Simulation summary

HSE06 run on anosovite-type Ta3N5, carbon at the tantalum position (C_Ta), site 8f at 0 0.13 0.56 finished: transition level (+3/-1) above Ev = 1.03 eV, transition level (+3/-1) below Ec = 1.21 eV
HSE06 run on t-ZrO2, chlorine at the oxygen position (Cl_O) (remark: further charges may be stable) finished: donor level (+1/0) above Ev = 5.35 eV, donor level (+1/0) below Ec = 0.36 eV
r²SCAN with HSE06 band edges run on Ca2SnO4 (Imma), Pm on Ca's site, site 4e at 0 0.25 0.61 (remark: 4f levels left out) finished: donor level (+1/0) above Ev = 3.68 eV, donor level (+1/0) below Ec = 0.06 eV
DD-RSH-CAM run on orthorhombic AgNb3O8 (Ibam, no. 72), silver interstitial (Ag_i) (remark: further charges may be stable) finished: transition level (+3/+1) above Ev = 0.28 eV, transition level (+3/+1) below Ec = 3.49 eV